First-principles data

At the r²SCAN level, orthorhombic La4O4TeS2 (space group Amm2) shows a volume of 21.4 Å³ per atom.

According to r²SCAN+rVV10, trigonal AgCsGeF6 (space group P312) has a volume of 19.5 Å³ per atom.

At the r²SCAN level, the (210) tetragonal GaNb5Sb2 surface (space group I4/mcm) shows a work function of 3.85 eV.

According to HSE06+D3, CaSe3O8 (space group C2/c) (temperature: 300) has a lattice thermal conductivity along c at 300 K by the Boltzmann equation in HSE06 of 5.55 W/(m K).

According to r²SCAN, tetragonal ZnTi3O (space group P4/mbm) has a shear modulus of 60 GPa and a Young's modulus of 159 GPa.

At the r²SCAN+rVV10 level, the (100) FeSi-type RuGe surface shows a work function of 4.67 eV.

According to r²SCAN, Sc3CrO6 (space group R-3) has a theoretical band gap of 3.04 eV.

At the r²SCAN level, monoclinic HfSc2Se4 (space group C2/m) shows an energy of formation of -1.73 eV per atom.

At the PBEsol, on the structure from B3LYP level, LiSrN (space group P42/mmc) shows an electronic permittivity in PBEsol of 6.82.

At the r²SCAN+rVV10, without spin-orbit coupling, over all directions level, orthorhombic ordered Mg0.5Zn0.5S (space group Pna21) shows a mean electron mass of 0.25 electron masses.

At the r²SCAN level, Sr3As4 (space group Fdd2) shows a lattice thermal conductivity along a at 300 K by the Boltzmann equation in r2SCAN of 1.73 W/(m K), a lattice thermal conductivity along b at 300 K by the Boltzmann equation in r2SCAN of 1.55 W/(m K), a lattice thermal conductivity along c at 300 K by the Boltzmann equation in r2SCAN of 1.62 W/(m K), a free path beyond which half of the heat is carried at 300 K by the Boltzmann equation in r2SCAN of 28.4 nm, a mean lattice thermal conductivity with one isotope of each element at 300 K by the Boltzmann equation in r2SCAN of 1.64 W/(m K) and a share of the heat-carrying phonons' scattering that is by four-phonon collisions at 300 K by the Boltzmann equation in r2SCAN of 4.9 %.

At the r²SCAN+rVV10 level, the (211) tetragonal Bi3PbIn4 surface (space group I4/mcm) shows a surface energy of 0.49 J/m².